Compound; Space group; Method; Result
rhombohedral SrTl2Sb2 (strontium thallium antimonide); R-3m; r²SCAN; "density 6.823 g/cm³; mean distance to the nearest neighbour 3.027 Å; lattice constant a 4.684 Å; lattice constant c 28.44 Å; mean distance from the Tl site to its 4 nearest neighbours 2.954 Å"
rhombohedral La2GaCoO6 (lanthanum gallium cobalt oxide); R-3; HSE; "density 7.409 g/cm³; mean distance to the nearest neighbour 2.021 Å; lattice constant a 5.452 Å; lattice constant c 13.12 Å; mean distance from the Co site to its 6 nearest neighbours 1.914 Å"